Task: estimate the DFT (r2SCAN) result for an O atom (bonded to 3 In and 1 Zn; 3.60 Å from the defect) at an O vacancy holding one H (charge +1; as H on metal; the missing O was bonded to 2 In and 2 Zn; nearest metals Zn at 1.7 Å, Zn at 2.0 Å, In at 2.1 Å, In at 3.0 Å and In at 3.5 Å) in amorphous InGaZnO4 (cooled at 270 K/ps) (remark: not checked against measurements; a learned potential made the glass; without the cell's charged background, about 0.2 eV higher per unit of positive charge; with the core hole its sign may differ).
Answer: O 1s XPS binding energy shift (initial-state approximation) referenced to the mean of all O sites in the defect-free film 0.52 eV and O 1s binding energy shift in the initial-state approximation, relative to the same atom without the defect -0.13 eV